First-principles data

According to r2SCAN meta-GGA, Ti4GaSn in P-6m2 has a lattice parameter a of 4.622 Å, a cell length c of 5.552 Å, a density ρ of 6.141 g/cc, an average nearest-neighbor distance ⟨dNN⟩ of 2.690 Å, a shortest Ga–X distance (X in the first shell) of 2.669 Å and a longest Ga–X distance (X = first-shell neighbor) of 2.998 Å. At the rev-vdW-DF2 level, CaZr2Pd2 in I4/mmm shows a ΔEf of -0.4 eV/atom.